* MoVSe$_2$Te$_2$ (P3m1, #156), substitutional W on the Mo site, 1 out of 4: PBEsol (remark: doubtful: it includes the strain energy of another functional's geometry) energy of substitution 0.52 eV
* NiCuAl3, (11-20) film, about 8 Å thick, with Co for the outermost Al: PBEsol ⟨d$_{NN}$⟩ 2.324 Å, vertical height h between the lowest and highest atoms 6.249 Å, d$_{NN}$ between a substituted site and the rest of the film 2.271 Å
* Na$_2$Ti$_6$O$_{13}$ (P$\bar{1}$, #2), substitutional Zr on the Ti site (site 2 of 3), 1 out of 12: r²SCAN a 3.746 Å, unit-cell edge length b 7.787 Å, unit-cell edge length c 9.256 Å, mean distance between the dopant and its 6 nearest neighbours 2.101 Å, relative change in volume per atom 1.308 %
* Ge$_3$C$_2$ (Imm2, #44), neutral H interstitial, supercell of 30 atoms: GFN1-xTB (tight binding) near-Fermi-level density of states (DOS, window half-width ≈ 0.4 eV) 0.098 states/eV per atom
* SnZnSSe (R3m, #160), 2D slab, thickness 1 layer: rSCAN (remark: doubtful) valence band maximum below the vacuum level 5.91 eV
* Pb$_3$SeTe$_2$(100) surface (Pmmn, #59), 6.7 Å slab: PET-OMat-S (machine-learned potential) surface energy per unit area 0.44 J m-2
* Pb2CdSSe2 (Imm2): PET-OMat-S (machine-learned potential) cell volume per atom 26.9 A^3/atom
* YRuSi (P4/nmm, #129), neutral vacant Si site, 24-atom supercell, elemental reference states: r²SCAN defect formation energy 4.38 eV
* Ba$_3$SiO$_5$ (P$\bar{4}$3m, #215): TASK median energy of optical transitions 12.07 eV
* ordered ZnS$_{0.8}$Te$_{0.2}$(100) surface (I$\bar{4}$, #82), 8.7 Å slab: HISS calculated minimum direct band gap 3.244 eV
* YAuSi (Pnma, #62), neutral Si-on-Au antisite defect, supercell of 24 atoms: PBEsol avg. 1NN radial relaxation around the defect (+ outward, − inward) -0.057 Å, largest displacement magnitude among host-lattice atoms 0.156 Å
* Ta2Ni3Al (P63/mmc), (10-10) surface, 4.2 Å film: LDA work function φ 3.93 eV